Computed values

Formula  System  Theory  Remark  Energy of the transition state relative to the gas-phase reactant [eV]
(CH$_{3}$)$_{3}$CNH$_{2}$* dissociation to (CH$_{3}$)$_{3}$CNH* + H* on Br/Mo(110) with 5.3 Br atoms/nm²  1.12 nm² surface supercell  RPBE//rev-vdW-DF2  the layer rearranges into a higher form than its reference, and a lower one may exist; any barrier to entering the layer is left out  1.58
reaction Ru(Me-amd)2(CO)2* → Ru(Me-amd)2(CO)* + CO* on Ru(0001) precovered with 5.0 O per nm²  1.59 nm² cell, Me-amd: N,N'-dimethylacetamidinate  RPBE//rev-vdW-DF2  -  0.82
the reaction Rh(CH2CHCHCH2)(Cp)* → Rh(CH2CHCHCH2)* + (Cp)* on Rh(100)  -  r2SCAN+rVV10//rev-vdW-DF2  the same calculation in rev-vdW-DF2 missed its lab check; it probably has a faster way to split  -3.91